Task: estimate the GGA-PBEsol result for K$_{2}$TeBr$_{4}$ (space group I4/mmm).
Answer: Voigt–Reuss–Hill shear modulus 5.84 GPa, Young's modulus E in the Hill approximation 14.88 GPa, single-crystal elastic constant C11 28.02 GPa, single-crystal elastic constant C12 6.45 GPa, single-crystal elastic constant C13 4.00 GPa and single-crystal elastic constant C33 17.09 GPa

Q: What does GGA-PBEsol give for a Ti substitutional on Zn in zinc-blende ZnS (space group F$\bar{4}$3m) (1 out of 16)?
A: The total spin magnetic moment of the cell is 1.991 μB and the largest on-site spin moment is 1.208 μB.

Task: estimate the vdW-DF2 result for a neutral Se vacancy defect (site 1 of 4) in a sheet of Pt$_{3}$Se$_{4}$Te$_{2}$ (simulation box of 27 atoms) (remark: doubtful).
Answer: electron work function 5.03 eV

Q: What does HSE give for a Zn substitutional on Ta in cubic KTaO$_{3}$ (1 out of 8) (remark: doubtful)?
A: The total spin magnetic moment of the cell is 0.250 μB and the largest on-site spin moment is 0.025 μB.

Task: estimate the N12-SX result for Mg$_{4}$SnGeO$_{8}$ (space group Cm).
Answer: computed energy gap 5.02 eV

Q: What does HISS give for TaMoN (tantalum molybdenum nitride) (space group Cm)?
A: The electronic DOS in a window of about ±0.4 eV centered on the Fermi energy is 0.446 states/eV per atom.

Task: estimate the SevenNet-0 (machine-learned potential) result for the Mn$_{4}$GeS$_{8}$(001) surface (space group F$\bar{4}$3m) (thickness t = 4.6 Å).
Answer: γ$_{surf}$ 0.18 J/m²

Q: What does rVV10 give for a freestanding sheet of At$_{2}$Br (space group C2) (4-layer)?
A: The conduction-band effective mass is 0.46 m_e.

Task: estimate the LDA result for the Sr-Sn compound Sr$_{3}$Sn$_{5}$ (space group Cmcm).
Answer: electronic DOS in a window of about ±0.4 eV centered on the Fermi energy 0.414 states/eV per atom

Q: What does DD-PBE0 give for a neutral S-on-Se antisite (next to 5 Pb and 1 Sn) in Pb5SnS4Se2 (space group Pm) (24-atom cell)?
A: The computed maximum bandgap in the neighbourhood of the Fermi energy is 0.527 eV and the computed energy gap between occupied and unoccupied states is 0.527 eV.

Task: estimate the HSE result for the (100) surface of La-Pd-Cu-Sn compound LaPdCuSn$_{2}$ (space group P4/nmm) (thickness t = 6.7 Å).
Answer: computed energy gap 0.00 eV

Q: What does rev-vdW-DF2 give for the point defect La_Sc in K₂ScRuO₆ (space group No. 225) (site fraction 1/4)?
A: The electronic DOS in a window of about ±0.4 eV centered on the Fermi energy is 0.420 states/eV per atom.